Computed values

a (101)-oriented Mg₂La₃In surface (P4/mmm) (14.8 Å film) was studied in HSE06 (remark: doubtful: it includes the strain energy of another functional's geometry), where its surface energy equals 0.89 J/m².
Within PBEsol, a (11-20)-oriented TaVB₄ surface (P6/mmm) (4.6 Å film) is found to have a surface energy of 3.31 J/m².
Within SevenNet-0 (machine-learned potential), a (101)-oriented La₅YAg₄ surface (P4/mmm) (11.0 Å film) is found to have a surface energy of 0.62 J/m².
Within WC, the (110) surface of TaPtAl (F-43m) (6.4 Å film) (remark: doubtful: it includes the strain energy of another functional's geometry) is found to have a surface energy of 2.68 J/m².
a (010)-oriented Sc₅ZrRh₆ surface (Cmmm) (6.7 Å film) was studied in r²SCAN+rVV10, where its surface energy equals 1.94 J/m².
Within WC, the (010) surface of CdTe (Pbca) (9.2 Å film) (remark: doubtful: it includes the strain energy of another functional's geometry) is found to have a surface energy of 0.16 J/m².
Within AM05, the (110) surface of Co5Pd (P4/mmm) (7.2 Å film) (remark: doubtful: it includes the strain energy of another functional's geometry) is found to have a surface energy of 2.71 J/m².
a (110)-oriented Fr₂TlRhF₆ surface (Fm-3m) (9.8 Å film) was studied in r²SCAN+SOC, where its surface energy equals 0.32 J/m².